First-principles data

| Compound | Space group | Case | Theory | Average lateral strain [%] |
|---|---|---|---|---|
| TaMoPt2Se8 | P-6m2 | -1.6% uniaxial strain along [1-100] | r²SCAN+rVV10 | 0.381 |
| NaAgO (sodium silver oxide) | I4/mmm | -2% uniaxial strain parallel to [001] | DFT-PBE | 0.382 |
| AlGaN2 | P4/mmm | +0.5% uniaxial strain along [110] | DFT-PBEsol | -0.151 |
| ZrMoN2 (zirconium molybdenum nitride) | P-3m1 | +2% uniaxial strain parallel to [1-100] | DFT-PBE | -0.450 |
| chalcopyrite zinc germanium phosphide | I-42d | +0.5% uniaxial strain parallel to [001] | DFT-PBEsol | -0.157 |
| Ga5AlAs6 (gallium aluminum arsenide) | P3m1 | -0.8% uniaxial strain parallel to [1-100] | DFT-PBE | 0.187 |
| TiSi3O8 | P3m1 | +2.4% uniaxial strain along [1-100] | DFT-PBEsol | -0.838 |
| alumina (Al2O3) | R3m | -1.5% uniaxial strain parallel to [11-20] | DFT-PBE | 0.500 |